DFT results

[r²SCAN] chalcopyrite ZnSiP₂ in I4̄2d, Bi_Si, 1 in 8 (remark: doubtful): net spin moment of the cell = 0.108 μB, largest spin moment on one atom = 0.011 μB
[r2SCAN+D3(BJ)] ordered inverse spinel Zn₂TiO₄, Ag_Zn (6-fold site), 1 in 8: net spin moment of the cell = 1 μB, largest spin moment on one atom = 0.460 μB
[r²SCAN] In2SnTeO8 in Cmmm, Al substituting for Sn, 1 in 4: net spin moment of the cell = 0.999 μB, largest spin moment on one atom = 0.215 μB
[HLE17] Cs₂TeI₄ in I4/mmm, Sb_Te, 1 in 4: net spin moment of the cell = 1 μB, largest spin moment on one atom = 0.412 μB
[rVV10] MgAu2F8 in C2/m, O substituting for F (site 1 of 3), 1 in 24: net spin moment of the cell = 1 μB, largest spin moment on one atom = 0.679 μB
[WC] ordered BaSe₁.₅S₀.₅ in P1, N_S, 25% N: net spin moment of the cell = 1 μB, largest spin moment on one atom = 0.457 μB
[PBEsol] SnHfSi2O7 in C2, B substituting for Si, 16.7% B: net spin moment of the cell = 1 μB, largest spin moment on one atom = 0.215 μB
[r²SCAN] Y2ScInN4 in Pmm2, Cd substituting for In, 1 in 4 (remark: doubtful: the moment doesn't fit the electron count, so bands are partly filled on this k-mesh): net spin moment of the cell = 0.662 μB, largest spin moment on one atom = 0.117 μB
[HSE06+D3(BJ)] As₂S₃ in Pnma, Ge_As (5-fold site), 6.25% Ge: net spin moment of the cell = 1 μB, largest spin moment on one atom = 0.200 μB
[HSE06] InGa₂AlAs₄ in Pmm2, neutral V_As (next to 2 Al and 2 In), 32-atom cell (remark: doubtful): net spin moment of the cell = 0.500 μB, largest spin moment on one atom = 0.066 μB
[rev-vdW-DF2] MnC₂N₂S₂ in P1̄, neutral N_C, 28-atom cell: net spin moment of the cell = 1 μB, largest spin moment on one atom = 4.210 μB
[r²SCAN] AlBNP in P3m1, Si_B, 1 in 9 (remark: doubtful): net spin moment of the cell = 0.320 μB, largest spin moment on one atom = 0.010 μB
[PBEsol] Cu3PS4 in Pmn21, Hf substituting for Cu (site 1 of 2), 1 in 12 (remark: doubtful): net spin moment of the cell = 0.000 μB, largest spin moment on one atom = 0.000 μB
[MVS] GeBi₂Te₄ in R3̄m, Pd_Ge, 1 in 4: net spin moment of the cell = 1.999 μB, largest spin moment on one atom = 0.759 μB
[mBEEF] In2Ge2O7 in Fd-3m, Ga substituting for Ge, 1 in 8: net spin moment of the cell = 1 μB, largest spin moment on one atom = 0.071 μB
[rev-vdW-DF2] Hf₃ZrS₃Se₅ in P1, Br_Se (site 1 of 5), 1 in 10 (remark: doubtful): net spin moment of the cell = 0.324 μB, largest spin moment on one atom = 0.066 μB
[r²SCAN] AgMnBr₃ in C2/m, neutral Mn_Ag, 30-atom cell: net spin moment of the cell = 34 μB, largest spin moment on one atom = 4.494 μB
[HISS] Hf₂SnS₃Se₃ in P3m1, Al_Sn, 1 in 4 (remark: doubtful): net spin moment of the cell = 0.500 μB, largest spin moment on one atom = 0.059 μB
[r²SCAN] In₂GaN₃ in P4̄m2, neutral V_In (site 2 of 3), 48-atom cell: net spin moment of the cell = 3 μB, largest spin moment on one atom = 0.718 μB
[r²SCAN] PdSeO₃, P_O (3-fold site) in a sheet, 1 in 18: net spin moment of the cell = 1 μB, largest spin moment on one atom = 0.163 μB
[PBEsol] ZrO₂ in P4₂/nmc, Ru_Zr, 1 in 16: net spin moment of the cell = 2 μB, largest spin moment on one atom = 1.161 μB
[r2SCAN-L] kesterite-type Cu₂ZnGeS₄, Pd_Zn, 1 in 5 (remark: doubtful: the moment doesn't fit the electron count, so bands are partly filled on this k-mesh): net spin moment of the cell = 1.89 μB, largest spin moment on one atom = 0.601 μB
[PBEsol] RbK4CuO2Se in P4/mmm, neutral Cu vacancy, 36-atom cell: net spin moment of the cell = 1 μB, largest spin moment on one atom = 0.247 μB
[r2SCAN-L] HfV₂MoO₆ in R3, Ti_V (site 1 of 2), 1 in 8 (remark: doubtful): net spin moment of the cell = 7 μB, largest spin moment on one atom = 2.179 μB
[r²SCAN] Rb₃LaCl₆ in R3̄, S_Cl, 1 in 18: net spin moment of the cell = 1 μB, largest spin moment on one atom = 0.785 μB
[PBEsol+D3(BJ)] ordered BeCl₁.₅I₀.₅ in Cm, Cu_Be, 1 in 12: net spin moment of the cell = 1 μB, largest spin moment on one atom = 0.432 μB
[PBEsol] BaSiF₆ in Fm3̄m, neutral V_F, 32-atom cell: net spin moment of the cell = 1 μB, largest spin moment on one atom = 0.118 μB
[r2SCAN+rVV10] CuAl₂O₄ spinel: net spin moment of the cell = 8 μB, largest spin moment on one atom = 0.673 μB
[PBEsol] Cs2SrMnBr6 in P-3m1, neutral Br interstitial, 30-atom cell: net spin moment of the cell = 14 μB, largest spin moment on one atom = 4.363 μB
[PBEsol] MgZn₃Si₂O₈ in Imm2, Li_Mg, 1 in 4: net spin moment of the cell = 0.910 μB, largest spin moment on one atom = 0.062 μB
[r2SCAN+rVV10] FrRbMnF₆ in F4̄3m, neutral Rb_Fr, 36-atom cell: net spin moment of the cell = 12 μB, largest spin moment on one atom = 2.576 μB
[SOGGA] MgLa2GeO6 in R-3, Ir substituting for Mg, 1 in 4: net spin moment of the cell = 0.999 μB, largest spin moment on one atom = 0.599 μB